PBEsol on HSE06 geometries gives the complex formed by a C substitutional on N and a C substitutional on N (C(N)–C(N)) in beta-Si3N4 (charge -1, spin 1/2, on the N site with 3 Si at a mean 1.73 Å and the N site with 3 Si at a mean 1.73 Å, about C3h symmetry, nucleus: C with 3 Si at 1.78 Å, part of the defect and with the most spin, mean of 2 alike) (remark: this charge is never the stable one) a ¹³C Fermi contact term a of 57.3 MHz, a b(¹³C) (where A∥ = a + 2b) of 35.6 MHz and a site spin magnetisation (Voronoi-cell integration) of 0.380 electrons.
DFT (PBEsol) predicts that anatase TiO2 with 1 In for Ti and 1 interstitial H in 8 formula units (lowest arrangement found, stress-free, space group Cm, the ideal anatase cell's axes a ≤ b, single domain at 0 K and fixed strain) (remark: the same calculation in r2SCAN+rVV10 missed its lab check) has a mean static dielectric constant ε_0 of 58.3, an ε_s along a of 80.4, a static permittivity ε_b of 67.7 and a static k value in the c direction of 26.9.